Calculated properties

With MACE-MPA-0 (machine-learned potential), we obtain for monoclinic GeO2 (C2, No. 5) a ΔH_f of -1.76 eV/atom. Measurements on GeO2 (phase not stated) find a formation enthalpy of -535 kJ/mol, or -1.85 eV/atom.
Calculations on hexagonal BiIn7 (P-6m2, No. 187) with PBE+D3 (remark: doubtful: it includes the strain energy of another functional's geometry) yield a ΔH_f of 0.01 eV/atom.